Calculated properties

| Compound | Case | Method | Remark | Activation energy of the reaction from the adsorbed state, from the local Arrhenius slope at 400 °C [eV] | log k (base 10, k in s⁻¹) for the surface reaction from the adsorbed state at 400 °C | log10 of the reverse rate constant in s⁻¹ at 400 °C | log10 of the reactive sticking coefficient at 400 °C |
|---|---|---|---|---|---|---|---|
| amorphous SiO2 with 4.1 OH/nm² | reaction O-H* + MoO2Cl2 → O-MoO2Cl* + HCl at a full inhibitor layer of dichlorodimethylsilane (bound by SiMe2Cl2 + H* → SiC2H6Cl* + HCl; 2.8 per nm²), 1.45 nm² cell, gas at 10 Pa | transition-state theory on optB88-vdW//r2SCAN+rVV10 | not checked against measurements; one patch of a glass that a learned potential made; the slab has a lower form; with estimated vibrations | 0.80 | 5.8 | 11.3 | -7.6 |